When Ba2Sr2CuPdO4Se2 (I-4m2, No. 119) is calculated with GGA-PBEsol, the V/N is 19.0 A^3/atom.

When GeCu2O4 (C2/c, No. 15) (uniaxially strained by -1.2% along [100]) is calculated with GGA-PBEsol, the V/N is 11.0 A^3/atom.